a shorted capacitor of tetragonal (P4mm) BaTiO3 (001) on SrO-ended SrRuO3(001) and under Ir(001), 17 cation planes thick, ending in TiO2, cubic perovskite SrRuO3 and fcc Ir strained to fit the film, abrupt single-domain model, polarized away from the top interface, reached by spontaneous reversal from the opposite polarity, planes counted from the interface that the polarization points away from by r2SCAN+rVV10 (remark: not checked against measurements) => mean cation Bader charge in cation plane 7 2.29 e, mean cation Bader charge in cation plane 8 1.56 e, mean cation Bader charge in cation plane 9 2.29 e, mean cation Bader charge in cation plane 10 1.56 e, mean cation Bader charge in cation plane 11 2.29 e, mean cation Bader charge in cation plane 12 1.56 e
(001)-oriented polar orthorhombic ZrO2 (space group Pca2_1) between short-circuited titanium-terminated TiN(111) electrodes, 8 cation planes thick, rock-salt TiN strained to fit the film, abrupt single-domain model, polarization counted from cubic fluorite, with 1 O removed for each outermost cation at its top interface, polarized away from the top interface, planes counted from the interface that the polarization points away from by r2SCAN+rVV10 (remark: not checked against measurements) => mean cation Bader charge in cation plane 7 2.64 e, mean cation Bader charge in cation plane 8 1.92 e
a shorted capacitor of wurtzite Al0.75Y0.25N (0001) between C-ended TaC(111) electrodes, 8 cation planes thick, ordered alloy with zigzag chains of the rarer cation, rock-salt TaC strained to fit the film, abrupt single-domain model, planes counted from the interface that the polarization points away from by r2SCAN+rVV10 (remark: not checked against measurements; the electrode is strained by up to 6.2%) => mean cation Bader charge in cation plane 7 2.28 e, mean cation Bader charge in cation plane 8 2.26 e
polar tetragonal (P4mm) KNbO3(001) slab between the (001) faces of two short-circuited gold electrodes, film of 16 cation layers, bottom termination NbO2, top termination KO, face-centred cubic Au electrodes matched to the film lattice, ideal abrupt interfaces, single-domain, P directed away from the bottom interface, planes numbered from the bottom interface by r2SCAN+rVV10 (remark: not checked against measurements) => mean cation Bader charge in cation plane 7 2.84 e, mean cation Bader charge in cation plane 8 0.84 e, mean cation Bader charge in cation plane 9 2.84 e, mean cation Bader charge in cation plane 10 0.84 e, mean cation Bader charge in cation plane 11 2.84 e, mean cation Bader charge in cation plane 12 0.84 e
RhAl(001)/PbZr0.5Ti0.5O3(001)/RhAl(001) capacitor (P4mm film, Rh-terminated electrodes) under short-circuit boundary conditions, 16 cation planes thick, ending in (Zr,Ti)O2 below and PbO above, ordered alloy, CsCl-type RhAl strained to fit the film, abrupt single-domain model, polarized toward the top interface, planes counted from the interface that the polarization points away from by r2SCAN+rVV10 (remark: not checked against measurements; the electrode is strained by up to 5.2%) => mean cation Bader charge in cation plane 7 2.46 e, mean cation Bader charge in cation plane 8 1.40 e, mean cation Bader charge in cation plane 9 2.46 e, mean cation Bader charge in cation plane 10 1.40 e, mean cation Bader charge in cation plane 11 2.46 e, mean cation Bader charge in cation plane 12 1.40 e
slab of hexagonal wurtzite Zn0.67Mg0.33O(0001) in contact on both sides with the W-terminated surface of short-circuited WN(0001) electrodes, 8 cation planes thick, ordered alloy with zigzag chains of the rarer cation, NiAs-type WN strained to fit the film, single domain, planes counted from the interface that the polarization points away from by r2SCAN+rVV10 (remark: not checked against measurements; an interface reacted) => mean cation Bader charge in cation plane 7 1.38 e, mean cation Bader charge in cation plane 8 0.87 e
orthorhombic (Pca2_1) ZrO2(001) ferroelectric capacitor with Mo(110) electrodes at zero bias, 8 cation planes thick, bcc Mo strained to fit the film, abrupt single-domain model, polarization counted from cubic fluorite, with 1 O added for each outermost cation at its top interface, polarized toward the top interface, planes counted from the interface that the polarization points away from by r2SCAN+rVV10 (remark: not checked against measurements) => mean cation Bader charge in cation plane 7 2.68 e, mean cation Bader charge in cation plane 8 2.59 e
a shorted capacitor of polar (Pca21) HfO2 (001) between Ti-ended TiN(111) electrodes, 8 cation planes thick, rock-salt TiN strained to fit the film, abrupt single-domain model, polarization counted from cubic fluorite, with 1 O removed for each outermost cation at its top interface, polarized away from the top interface, planes counted from the interface that the polarization points away from by r2SCAN+rVV10 (remark: not checked against measurements) => mean cation Bader charge in cation plane 7 2.64 e, mean cation Bader charge in cation plane 8 1.90 e
wurtzite Ga0.67Sc0.33N(0001) film sandwiched between N-terminated HfN(111) electrodes under short-circuit conditions, HfN in the rock-salt structure constrained to the film's in-plane cell, ordered alloy 8 cationic layers thick with minority cations along zigzag chains, one domain, sharp interfaces, polarization directed away from the electrode next to the first layer by r2SCAN+rVV10 (remark: not checked against measurements; an electrode reconstructed) => mean cation Bader charge in cation plane 7 1.70 e, mean cation Bader charge in cation plane 8 1.72 e
wurtzite Al0.67Sc0.33N(0001) film sandwiched between two W(110) electrodes under short-circuit boundary conditions, 10 cation planes thick, ordered alloy with zigzag chains of the rarer cation, bcc W strained to fit the film, abrupt single-domain model, planes counted from the interface that the polarization points away from by r2SCAN+rVV10 (remark: not checked against measurements) => mean cation Bader charge in cation plane 7 2.23 e, mean cation Bader charge in cation plane 8 2.22 e, mean cation Bader charge in cation plane 9 2.22 e, mean cation Bader charge in cation plane 10 2.08 e
(001)-oriented polar orthorhombic Hf0.5Zr0.5O2 (space group Pca2_1) between short-circuited titanium-terminated TiN(111) electrodes, 8 cation planes thick, ordered alloy, rock-salt TiN strained to fit the film, abrupt single-domain model, polarization counted from cubic fluorite, with V in place of all the outermost cations and 1/2 O added for each outermost cation at its top interface, polarized away from the top interface, planes counted from the interface that the polarization points away from by r2SCAN+rVV10 (remark: not checked against measurements; some inner layers became distorted) => mean cation Bader charge in cation plane 7 2.55 e, mean cation Bader charge in cation plane 8 2.01 e